Simulation summary

| Compound | Symmetry | System | Theory | Result |
|---|---|---|---|---|
| MnAu2Ga | Fm-3m | - | DFT-HSE06 | lowest zone-centre optic mode frequency (negative when imaginary) 70.93 1/cm |
| AlGa3P3As | R3m | - | DFT-PBEsol | lowest zone-centre optic mode frequency (negative when imaginary) 61.69 1/cm |
| chalcostibite CuSbS2 | Pnma | -2.4% biaxial strain parallel to (001), zero out-of-plane strain | DFT-r2SCAN | lowest zone-centre optic mode frequency (negative when imaginary) 32.16 1/cm |
| lithium beryllium tin selenide Li2BeSnSe4 | I-4 | - | DFT-r2SCAN | lowest zone-centre optic mode frequency (negative when imaginary) 77.46 1/cm; direction-averaged optical dielectric constant 5.522; directionally averaged long-wavelength refractive index 2.350; double refraction (ne − no) 0.106 |
| VMnFeSn intermetallic | F-43m | - | HISS | lowest zone-centre optic mode frequency (negative when imaginary) 175.4 1/cm |
| Ca3PN3 | P4/mmm | keeping the Ca3BN3 lattice | DFT-PBEsol | lowest zone-centre optic mode frequency (negative when imaginary) -479.6 1/cm |
| ScIn2AlN4 | Cmmm | at 4.5 GPa | DFT-PBEsol | lowest zone-centre optic mode frequency (negative when imaginary) 120.6 1/cm |
| TaMo3S4Se2Te2 | P3m1 | - | r²SCAN+D3(BJ) | lowest zone-centre optic mode frequency (negative when imaginary) 16.43 1/cm |
| PtNi4 | I4/m | -4.5% uniaxial strain along [110], other dimensions held | DFT-PBEsol | lowest zone-centre optic mode frequency (negative when imaginary) 168.8 1/cm |
| Sr2CdPSb | Cmc21 | - | DFT-HSE06 | lowest zone-centre optic mode frequency (negative when imaginary) 51.34 1/cm |
| copper oxide CuO | P42/mmc | (100)-plane biaxial strain: +3% | DFT-PBEsol | lowest zone-centre optic mode frequency (negative when imaginary) 170.3 1/cm |
| V2Ru intermetallic | P-3m1 | - | PET-OMat-S (machine-learned potential) | lowest zone-centre optic mode frequency (negative when imaginary) 191.3 1/cm |
| zinc-blende GaSb | F-43m | +2.25% shear deformation between [110] and [001] | BLYP | lowest zone-centre optic mode frequency (negative when imaginary) 190.3 1/cm |
| α-As2Te3 | C2/m | +1% biaxial strain in the (001) plane | PET-MAD-S 1.6+D3(BJ) (machine-learned potential) | lowest zone-centre optic mode frequency (negative when imaginary) 36.24 1/cm |
| manganese beryllium zinc oxide MnBeZn2O4 | I-42m | uniaxial [110] strain of -1.6% | DFT-HSE06 | lowest zone-centre optic mode frequency (negative when imaginary) 151.6 1/cm |
| indium gallium phosphide In4Ga3P7 | R3m | - | DFT-PBEsol | lowest zone-centre optic mode frequency (negative when imaginary) 33.18 1/cm |
| SrC2-I | - | - | DFT-PBEsol | lowest zone-centre optic mode frequency (negative when imaginary) 198.7 1/cm |
| Ca3YLu2Ir6 intermetallic | Cmmm | - | DFT-r2SCAN | lowest zone-centre optic mode frequency (negative when imaginary) 64.54 1/cm |
| Na2Cu2SSe | Amm2 | - | r²SCAN+D3(BJ)-ATM | lowest zone-centre optic mode frequency (negative when imaginary) 16.88 1/cm; direction-averaged optical dielectric constant 5.778; directionally averaged long-wavelength refractive index 2.404 |
| KNaZnO2 | C2/c | - | DFT-HSE06 | lowest zone-centre optic mode frequency (negative when imaginary) 51.36 1/cm |
| Cs3TaO2S2 | Imm2 | under 1 GPa | DFT-r2SCAN | lowest zone-centre optic mode frequency (negative when imaginary) -72.53 1/cm; direction-averaged optical dielectric constant 3.058; directionally averaged long-wavelength refractive index 1.749 |
| scandium lead tin oxide Sc2PbSnO6 | R3 | (0001)-plane biaxial strain: +1% | DFT-r2SCAN | lowest zone-centre optic mode frequency (negative when imaginary) 80.35 1/cm |
| Hf3S3SeTe2 | P31m | - | rVV10 | lowest zone-centre optic mode frequency (negative when imaginary) 57.22 1/cm |
| Ga2S2Te | Cc | uniaxial [100] strain of +3% | PET-MAD-S 1.6 (machine-learned potential) | lowest zone-centre optic mode frequency (negative when imaginary) 54.96 1/cm |